{"formula": "Zn5S3F4", "sg": "C2221", "xc": "DD-r2SCANH with spin-orbit coupling", "computed energy gap [eV]": 4.16}
{"formula": "(001) tetragonal AgCuGeS4Sr surface", "sg": "I-4", "xc": "r2SCAN+rVV10", "remark": "may be polar", "surface energy σ [J m⁻²]": 1.19}
{"formula": "rhombohedral Ca7F48GeNb8", "sg": "R3m", "xc": "DFT-r2SCAN", "volume per atom [Å^3/atom]": 18.9}
{"formula": "orthorhombic CdMgS2", "sg": "Pna21", "xc": "r2SCAN+rVV10", "modulus of rigidity [GPa]": 18, "Young's modulus E [GPa]": 49}